First-principles data

AlZrHf₄ in P6̄ was studied in LAK (remark: doubtful: it includes the strain energy of another functional's geometry), where its mixing energy relative to Hf₅Al and Zr₅Al in the P6̄2m structure equals 4.025 meV/atom.